Simulation summary

[HSE] GaAlAs2 [Cm], P3m1 order (remark: doubtful: it includes the strain energy of another functional's geometry): energy per atom referenced to the Pmn21 atomic arrangement = 0.118 meV/atom